Computed values

Hf8TeSeS2 (Imm2); r²SCAN+SOC; density of states N(E) averaged over approximately E$_F$ ± 0.4 eV 0.417 states/eV per atom
Fe3Co2 (I4/mmm), neutral Co-on-Fe antisite (next to 8 Co), 25-atom cell; PBEsol+DMFT; max. long-lived d moment (PM state) 2.379 μB; largest instantaneous d-electron local moment 2.661 μB
NO$_2$SrTa (Pmc2$_1$); AM05; atomic volume 13.2 A^3/atom
ScNbSi (P4/nmm); TASK; density of states N(E) averaged over approximately E$_F$ ± 0.2 eV 0.876 states/eV per atom
PtCoO2 (R-3m), Si substituting for Co, 1 in 7; r²SCAN+rVV10 (remark: doubtful: it includes the strain energy of another functional's geometry); energy of substitution -2.77 eV
ordered HfTa$_{0.5}$Nb$_{1.5}$WSi$_2$ (Pm); PET-OMAD-S (machine-learned potential); Voigt–Reuss–Hill shear modulus 82.52 GPa; Hill Young's modulus E$_H$ 214.0 GPa; maximum zone-centre vibrational frequency of the computational cell 385.6 1/cm; ΔH$_{mix}$ relative to HfTa$_2$WSi$_2$ (Fmm2) and HfNb$_2$WSi$_2$ (Fmm2) 0.008 meV/atom; Poisson's ratio ν$_H$ in the Hill approximation 0.297; longitudinal sound velocity v$_l$ (polycrystalline) 5.045 km s⁻¹
Y2Ni6B (Fm-3m); MACE-MPA-0 (machine-learned potential) (remark: doubtful: the cell is unstable against strain in DFT); Voigt–Reuss–Hill shear modulus 34.21 GPa; Hill Young's modulus E$_H$ 94.10 GPa; elastic stiffness constant C$_{11}$ 177.7 GPa; elastic stiffness constant C$_{12}$ 99.96 GPa; elastic stiffness constant C$_{44}$ 31.42 GPa; Poisson's ratio ν$_H$ in the Hill approximation 0.375
Rh-Pd-In compound RhPd$_2$In$_4$ (I4/mmm), neutral Pd vacancy, supercell size: 28 atoms; r²SCAN+SOC; density of states N(E) averaged over approximately E$_F$ ± 0.4 eV 0.460 states/eV per atom
V-Pd-Au compound VPdAu (I4mm), (1 1 0) surface, slab thickness = 3.9 Å; PBEsol+SOC; E$_{surf}$ 1.95 J/m²
TiMoN2 (P-3m1), (10-10) surface, 9.8 Å film; r²SCAN; mean nearest-neighbor separation 2.081 Å; distance between the top and bottom atomic planes of the slab 8.708 Å; minimum interatomic distance 1.963 Å
Nb-Au-Al compound NbAuAl (P$\bar{6}$m2), substitutional Ga on the Al site, site fraction 1/12; GGA-PBEsol; density of states N(E) averaged over approximately E$_F$ ± 0.4 eV 0.627 states/eV per atom
gold silver indium antimonide Au$_7$AgIn$_2$Sb$_2$ (C2/m), substitutional Ge on the Sb site, site fraction 1/4; r²SCAN; density of states N(E) averaged over approximately E$_F$ ± 0.4 eV 0.386 states/eV per atom